Ag2 Ga1 Ge1 Sr1(100) surface [I4mm], 6.7 Å slab / PBEsol / surface energy: 1.0 J/m2